1. Zr$_3$Nb$_4$In in P4/mmm: r2SCAN+rVV10 G 34.7 GPa, Young's modulus 95.4 GPa
2. NaSc2Se3 in P-3m1, No. 164: r2SCAN G 37 GPa, Young's modulus 91 GPa
3. MgSn$_4$Sb in P6/mmm: r2SCAN+rVV10 G 21 GPa, Young's modulus 57 GPa
4. SrAl$_2$O(BO$_3$)$_2$ in R$\bar{3}$c: r2SCAN G 34 GPa, Young's modulus 92 GPa